Calculated properties

PBEsol+D3(BJ) gives low quartz (SiO2) (remark: doubtful: it includes the strain energy of another functional's geometry) a ΔE relative to P3121 of -0.01 meV/atom.
PBE0 predicts that alpha-B2O3 in #152 (P31 starting geometry) (remark: doubtful: it includes the strain energy of another functional's geometry) has a ΔE relative to P3121 of -0.11 meV/atom.